{"compound": "the gas-phase dissociation CoFCl → CoF + Cl", "method": "CCSD(T)//ωB97X-D3(BJ)", "remark": "not checked against measurements; a ground state's spin is unsure", "dissociation energy at 0 K [eV]": 4.44}
{"compound": "the gas-phase dissociation W(C2H4)(CO)4 → W(C2H4)(CO)3 + CO", "method": "B2GP-PLYP-D3(BJ)//ωB97X-D3(BJ)", "remark": "not checked against measurements", "dissociation energy at 0 K [eV]": 2.01}
{"compound": "the gas-phase dissociation AsH2(vinyl) → AsH(vinyl) + H", "method": "B2GP-PLYP-D3(BJ)//ωB97X-D3(BJ)", "remark": "not checked against measurements", "dissociation energy at 0 K [eV]": 2.89}
{"compound": "the gas-phase dissociation GeMe3(NHtBu) → GeMe3 + NHtBu", "method": "r²SCAN-D4//ωB97X-D3(BJ)", "remark": "not checked against measurements", "dissociation energy at 0 K [eV]": 3.24}
{"compound": "gas-phase dissociation SiMe2(NEtMe) → SiMe2 + NEtMe", "method": "B2GP-PLYP-D3(BJ)//ωB97X-D3(BJ)", "remark": "not checked against measurements", "dissociation energy at 0 K [eV]": 2.94}
{"compound": "bond scission in a free TiF4(CO) molecule to form TiF4 and CO", "method": "r²SCAN-D4//ωB97X-D3(BJ)", "remark": "not checked against measurements", "dissociation energy at 0 K [eV]": 0.14}
{"compound": "bond scission in a free InCl(AsH3) molecule to form InCl and AsH3", "method": "r²SCAN-D4//ωB97X-D3(BJ)", "remark": "not checked against measurements", "dissociation energy at 0 K [eV]": 0.16}
{"compound": "the gas-phase dissociation CHFBr → CFBr + H", "method": "CCSD(T)//ωB97X-D3(BJ)", "remark": "not checked against measurements", "dissociation energy at 0 K [eV]": 3.20}
{"compound": "the gas-phase dissociation Ge(dmamp) → Ge + dmamp", "system": "dmamp: 1-dimethylamino-2-methyl-2-propoxo", "method": "ωB97M-V//ωB97X-D3(BJ)", "remark": "not checked against measurements; an atom's spin-orbit lowering may be too small", "dissociation energy at 0 K [eV]": 4.23}
{"compound": "dissociation of InHF into InF and H in the gas phase", "method": "B2GP-PLYP-D3(BJ)//ωB97X-D3(BJ)", "remark": "not checked against measurements", "dissociation energy at 0 K [eV]": 0.56}
{"compound": "dissociation of ZnF2 into ZnF and F in the gas phase", "method": "PBE0-D3(BJ)//ωB97X-D3(BJ)", "remark": "not checked against measurements", "dissociation energy at 0 K [eV]": 4.96}
{"compound": "gas-phase dissociation SiF(NMe2)3 → SiF(NMe2)2 + NMe2", "method": "r²SCAN-D4//ωB97X-D3(BJ)", "remark": "not checked against measurements", "dissociation energy at 0 K [eV]": 3.96}
{"compound": "gas-phase dissociation pyrrole → C4H4N (SMILES C1=C[N]C=C1) + H", "method": "B2GP-PLYP-D3(BJ)//ωB97X-D3(BJ)", "remark": "not checked against measurements", "dissociation energy at 0 K [eV]": 4.03}
{"compound": "gas-phase dissociation Si(NMe2)3(OH) → Si(NMe2)3 + OH", "method": "PBE0-D3(BJ)//ωB97X-D3(BJ)", "remark": "not checked against measurements", "dissociation energy at 0 K [eV]": 5.47}
{"compound": "the gas-phase dissociation Si(vinyl)Cl3 → SiCl3 + C2H3", "method": "B2GP-PLYP-D3(BJ)//ωB97X-D3(BJ)", "remark": "not checked against measurements", "dissociation energy at 0 K [eV]": 4.28}
{"compound": "gas-phase dissociation Zr(OtBu)3 → Zr(OtBu)2 + OtBu", "method": "ωB97M-V//ωB97X-D3(BJ)", "remark": "not checked against measurements; spin-contaminated", "dissociation energy at 0 K [eV]": 5.23}
{"compound": "dissociation of POBr3 into PBr3 and O in the gas phase", "method": "r²SCAN-D4//ωB97X-D3(BJ)", "remark": "not checked against measurements", "dissociation energy at 0 K [eV]": 5.19}
{"compound": "dissociation of BF2Br into BF2 and Br in the gas phase", "method": "B2GP-PLYP-D3(BJ)//ωB97X-D3(BJ)", "remark": "not checked against measurements", "dissociation energy at 0 K [eV]": 4.32}
{"compound": "dissociation of SbHF2 into SbF2 and H in the gas phase", "method": "PBE0-D3(BJ)//ωB97X-D3(BJ)", "remark": "not checked against measurements", "dissociation energy at 0 K [eV]": 2.59}
{"compound": "bond scission in a free InH2(PH3) molecule to form InH2 and PH3", "method": "PBE0-D3(BJ)//ωB97X-D3(BJ)", "remark": "not checked against measurements", "dissociation energy at 0 K [eV]": 0.39}
{"compound": "gas-phase dissociation GaBr3(OMe2) → GaBr3 + Me2O", "method": "PBE0-D3(BJ)//ωB97X-D3(BJ)", "remark": "not checked against measurements", "dissociation energy at 0 K [eV]": 0.92}
{"compound": "the gas-phase dissociation Si5H12 → Si(SiH3)3 + SiH3", "method": "CCSD(T)//ωB97X-D3(BJ)", "remark": "not checked against measurements", "dissociation energy at 0 K [eV]": 3.12}
{"compound": "dissociation of VO2Cl into VOCl and O in the gas phase", "method": "PBE0-D3(BJ)//ωB97X-D3(BJ)", "remark": "not checked against measurements", "dissociation energy at 0 K [eV]": 5.04}
{"compound": "gas-phase dissociation Sn(tBu)(NMe2)2 → Sn(NMe2)2 + tBu", "method": "B2GP-PLYP-D3(BJ)//ωB97X-D3(BJ)", "remark": "not checked against measurements", "dissociation energy at 0 K [eV]": 0.53}
{"compound": "the gas-phase dissociation AlOF2 → AlF2 + O", "method": "ωB97M-V//ωB97X-D3(BJ)", "remark": "not checked against measurements", "dissociation energy at 0 K [eV]": 4.64}
{"compound": "bond scission in a free CF3CF2CHF2 molecule to form C2F5 and CHF2", "system": "parent molecule: 1,1,1,2,2,3,3-heptafluoropropane", "method": "r²SCAN-D4//ωB97X-D3(BJ)", "remark": "not checked against measurements", "dissociation energy at 0 K [eV]": 3.54}
{"compound": "dissociation of TaF2Cl2 into TaF2Cl and Cl in the gas phase", "method": "r²SCAN-D4//ωB97X-D3(BJ)", "remark": "not checked against measurements", "dissociation energy at 0 K [eV]": 4.42}
{"compound": "the gas-phase dissociation ZrCl2(NMe2)2 → ZrCl2(NMe2) + NMe2", "method": "r²SCAN-D4//ωB97X-D3(BJ)", "remark": "not checked against measurements", "dissociation energy at 0 K [eV]": 3.60}
{"compound": "dissociation of AlCl(AsH3) into Al(AsH3) and Cl in the gas phase", "method": "B2GP-PLYP-D3(BJ)//ωB97X-D3(BJ)", "remark": "not checked against measurements", "dissociation energy at 0 K [eV]": 5.02}
{"compound": "Si–NH2 bond cleavage in gas-phase Si(NH2)", "method": "ωB97M-V//ωB97X-D3(BJ)", "remark": "not checked against measurements", "dissociation energy at 0 K [eV]": 4.43}
{"compound": "the gas-phase dissociation InMe2(PH3) → InMe2 + PH3", "method": "r²SCAN-D4//ωB97X-D3(BJ)", "remark": "not checked against measurements", "dissociation energy at 0 K [eV]": 0.28}
{"compound": "dissociation of LuOCl into LuCl and O in the gas phase", "method": "CCSD(T)//ωB97X-D3(BJ)", "remark": "not checked against measurements", "dissociation energy at 0 K [eV]": 5.45}